compound	theory	change in zero-point energy upon adsorption [eV]	net charge of the adsorbed species by Bader analysis [e]	adsorption-induced work function change at a coverage of one adsorbate per 1.21 nm² [eV]	upper end of the adsorbate's harmonic vibrational spectrum [cm-1]
CH2CHNH2 on Al-terminated Ni2Al3(10-11)	rev-vdW-DF2	0.05	-1.46	-0.38	3366